When tetragonal SrPdAl5 (space group P4/mmm, No. 123) is calculated with r²SCAN, the ε″ (interband, 3 eV) is 15 and the ε″ (interband, 5 eV) is 5.8.